Formula	Space group	Functional	Result
Y₄N₂Te₃	Pnma	hybrid DFT (HSE06)	calculated Eg (direct) 1.96 eV; calculated band gap with SOC 1.80 eV
ordered Li₂Hg₀.₅Cd₀.₅SnS₄	P4̄2m	hybrid DFT (HSE06)	calculated band gap with SOC 2.69 eV
CsWMoO6F	P1	hybrid DFT (HSE06)	calculated Eg (direct) 4.16 eV
FeAs₂O₄(110) surface	P4₂/mbc	r2SCAN+U+rVV10	E_surf 0.47 J/m²